First-principles data

LaInS₂ in R-3m was studied in optB88-vdW, where its volume equals 29.2 Å³/atom.

Within PET-OMAD-S (machine-learned potential), Mg₄STe₃ in Cm ((001) plane strained biaxially by -1%) is found to have an energy relative to the unstrained cell of 0.845 meV/atom and a mean in-plane stress, positive in tension of -0.450 GPa.

HfTaV₂Ge₂ in P4mm was studied in DFT (PBEsol), where its volume equals 15.4 Å³/atom.

SrO2 in Cmcm (-3% uniaxial strain along [100]) was studied in hybrid DFT (HSE06), where its computed band gap equals 4.46 eV.

HfTe in Pnma was studied in SevenNet-l3i5 (machine-learned potential), where its highest zone-centre vibration of the computed cell equals 178.7 cm⁻¹.

Within WC, NaAlBiH in P6₃mc is found to have a computed band gap of 0.78 eV.

Within DFT (PBEsol), SmNi2P2 in Fmmm (+1% biaxial strain in the (001) plane) is found to have a lattice constant a of 5.523 Å, a lattice constant b of 5.530 Å, a lattice constant c of 9.315 Å, a density of 7.696 g/cm³, a mean distance to the nearest neighbour of 2.415 Å and a shortest distance from Ni to its first shell of neighbours of 2.268 Å.

sodium bromide (NaBr) in P4₂/mnm was studied in DFT (r2SCAN), where its static dielectric constant equals 3.7. In experiments on NaBr (NaCl structure, Fm-3m), the static permittivity is 6.29 (300 K, 500 Hz to 20 MHz).